compound	space group	method	result
Al3B2P5	Imm2	PBEsol	lowest optical phonon at the zone centre (negative if imaginary) 102.2 cm⁻¹; mean lattice thermal conductivity at 300 K 37.70 W/(m K); mean lattice thermal conductivity at 300 K with a single isotope of each element 38.05 W/(m K)
Al4Mo2Y	I4/mmm	TPSS	energy of formation -0.38 eV per atom